Computed values

## GaSb in F-43m, in tension along [210], other stresses relaxed
r2SCAN results
small-strain Young's modulus: 78 GPa

## zirconium disilicide (ZrSi2) in Cmcm, C49-type, c < a < b, uniaxial tensile stress along [010], other stress components zero
r2SCAN results
small-strain Young's modulus: 158 GPa

## indium monoarsenide (InAs) in F-43m, tensile axis ∥ [210], all other σij = 0
r2SCAN results
small-strain Young's modulus: 65 GPa

## ruthenia (RuO2) in P4_2/mnm, rutile structure, uniaxial tensile stress along [110]
r2SCAN results
small-strain Young's modulus: 466 GPa